DFT results

We ran GGA-PBEsol on CrO (P42/mmc) (keeping the CuO lattice) and found that its near-Fermi-level density of states (DOS, window half-width ≈ 0.2 eV) is 0.721 states/eV per atom, its ⟨vF⟩ is 2.468 10⁵ m/s, its spin polarisation near the Fermi level is 50.90 % and its largest local spin magnetic moment μ_spin is 2.295 μ_B.

We ran GGA-PBEsol on Nb2Pt (P4/nmm) and found that its near-Fermi-level density of states (DOS, window half-width ≈ 0.2 eV) is 0.823 states/eV per atom, its arithmetic mean of the Voigt and Reuss shear moduli is 63.83 GPa, its Hill-averaged Young's modulus is 174.3 GPa, its elastic stiffness coefficient c11 is 283.1 GPa, its elastic stiffness coefficient c12 is 194.7 GPa and its elastic stiffness coefficient c13 is 160.3 GPa.

We ran rVV10 on Au4Ag2Cd3 (C2/m) (remark: doubtful) and found that its near-Fermi-level density of states (DOS, window half-width ≈ 0.2 eV) is 0.276 states/eV per atom.

When WAl2OF5 (I4mm) (keeping the WTl2OF5 lattice) is calculated with r²SCAN (remark: doubtful: the average over energy may be far from the value at the Fermi level itself, and can even change the other way), the near-Fermi-level density of states (DOS, window half-width ≈ 0.2 eV) is 0.611 states/eV per atom.

We ran mTASK on LaCoZn3 (Pm-3m) and found that its near-Fermi-level density of states (DOS, window half-width ≈ 0.2 eV) is 0.528 states/eV per atom, its spin polarisation near the Fermi level is -11.71 % and its largest local spin magnetic moment μ_spin is 1.414 μ_B.

When ZrNi2Cu (I4/mmm) (keeping the ZrPd2Cu lattice) is calculated with r²SCAN, the near-Fermi-level density of states (DOS, window half-width ≈ 0.2 eV) is 0.459 states/eV per atom, the ⟨vF⟩ is 4.185 10⁵ m/s and the largest local spin magnetic moment μ_spin is 0.000 μ_B.

When UFe3B2 (P6/mmm) (biaxially strained by +4.5% in the (0001) plane, cell otherwise fixed) is calculated with r²SCAN, the near-Fermi-level density of states (DOS, window half-width ≈ 0.2 eV) is 0.632 states/eV per atom, the elastic strain energy is 78.95 meV/atom and the avg. in-plane stress (+ = tension) is 24.06 GPa.

When LiTiZr2O6 (I4/m) (keeping the LiTiPb2O6 lattice) is calculated with r2SCAN+SOC, the near-Fermi-level density of states (DOS, window half-width ≈ 0.2 eV) is 0.262 states/eV per atom, the largest local spin magnetic moment μ_spin is 0.365 μ_B and the highest atom-resolved orbital moment mL in absolute value is 0.045 μ_B.

When hexagonal close-packed Ni is calculated with GGA-PBEsol, the near-Fermi-level density of states (DOS, window half-width ≈ 0.2 eV) is 2.007 states/eV per atom, the spin polarisation near the Fermi level is -83.11 %, the arithmetic mean of the Voigt and Reuss shear moduli is 88.83 GPa, the Hill-averaged Young's modulus is 235.7 GPa, the elastic stiffness coefficient c11 is 371.5 GPa and the elastic stiffness coefficient c12 is 166.6 GPa. In the lab, Ni (Fm-3m) shows a shear modulus of 76 GPa (electroformed) and a Young's modulus of 210 GPa (298 K).

We ran r2SCAN+D3(BJ)-ATM on Ti4SnSiC2 (P-6m2) and found that its near-Fermi-level density of states (DOS, window half-width ≈ 0.2 eV) is 0.390 states/eV per atom.

When Y3Hg4Al2 (C2/m) (on the lattice of Y3Zn4Al2) is calculated with HSE, the near-Fermi-level density of states (DOS, window half-width ≈ 0.2 eV) is 0.394 states/eV per atom.

We ran MS-B86bl on Rh2Pd2SbAs (P4mm) (+2% uniaxial strain along [110], other dimensions held) and found that its near-Fermi-level density of states (DOS, window half-width ≈ 0.2 eV) is 0.162 states/eV per atom.

When MnFe2Co4Pt2 (P3m1) (under biaxial strain of +1% in the (0001) plane) is calculated with GGA-PBEsol, the near-Fermi-level density of states (DOS, window half-width ≈ 0.2 eV) is 1.212 states/eV per atom, the spin polarisation near the Fermi level is -36.02 %, the largest local spin magnetic moment μ_spin is 2.764 μ_B, the elastic strain energy is 1.851 meV/atom and the avg. in-plane stress (+ = tension) is 2.963 GPa.

We ran GGA-PBEsol on Y4SeO2 (R-3m) (+0.5% biaxial strain in the (11-20) plane) and found that its near-Fermi-level density of states (DOS, window half-width ≈ 0.2 eV) is 0.543 states/eV per atom, its elastic strain energy is 0.556 meV/atom and its avg. in-plane stress (+ = tension) is 0.952 GPa.

When Nb5Ga2C3 (R-3m) (keeping the V5Ga2C3 lattice) is calculated with r²SCAN, the near-Fermi-level density of states (DOS, window half-width ≈ 0.2 eV) is 0.201 states/eV per atom.

We ran LDA on SrMg2Ag4 (I4/mmm) ([110] axis strained by +3%, remaining dimensions unchanged) (remark: doubtful) and found that its near-Fermi-level density of states (DOS, window half-width ≈ 0.2 eV) is 0.336 states/eV per atom.

When NbAlMo6 (P4/mmm) (biaxially strained by +4.5% in the (001) plane, cell otherwise fixed) is calculated with r²SCAN, the near-Fermi-level density of states (DOS, window half-width ≈ 0.2 eV) is 0.972 states/eV per atom, the elastic strain energy is 92.60 meV/atom and the avg. in-plane stress (+ = tension) is 19.25 GPa.

We ran HSE on Hf2TiN (Cmmm) (keeping the Hf2ZrN lattice) and found that its near-Fermi-level density of states (DOS, window half-width ≈ 0.2 eV) is 0.398 states/eV per atom and its ⟨vF⟩ is 4.263 10⁵ m/s.

When MnFeSi2 (Fm-3m) is calculated with PBEsol+SOC, the near-Fermi-level density of states (DOS, window half-width ≈ 0.2 eV) is 0.766 states/eV per atom.

We ran optB86b-vdW on MgHfRh4Zn2 (P4/mmm) and found that its near-Fermi-level density of states (DOS, window half-width ≈ 0.2 eV) is 0.351 states/eV per atom.

When FeRu6Sb (P4/mmm) (keeping the FeNi6Sb lattice) is calculated with GGA-PBEsol, the near-Fermi-level density of states (DOS, window half-width ≈ 0.2 eV) is 0.798 states/eV per atom.

We ran r²SCAN on Fe3Al (Fm-3m) (under biaxial strain of -1% in the (111) plane) and found that its near-Fermi-level density of states (DOS, window half-width ≈ 0.2 eV) is 0.919 states/eV per atom, its ⟨vF⟩ is 3.048 10⁵ m/s, its spin polarisation near the Fermi level is -63.51 % and its largest local spin magnetic moment μ_spin is 2.633 μ_B. Experiment gives unstrained Fe3Al (D03, Fm-3m) an ordered moment of 1.46 μB (for Fe, Fe1 site).

When an ultrathin sheet of WMo2ReS8 (uniaxial Δa/a0 = +2%, with a the shortest lattice vector) is calculated with LDA, the near-Fermi-level density of states (DOS, window half-width ≈ 0.2 eV) is 0.337 states/eV per atom.

We ran HSEsol on TiMo2Al2 (P4/mbm) (under biaxial strain of -3.6% in the (110) plane) and found that its near-Fermi-level density of states (DOS, window half-width ≈ 0.2 eV) is 0.190 states/eV per atom, its elastic strain energy is 54.53 meV/atom and its avg. in-plane stress (+ = tension) is -17.10 GPa.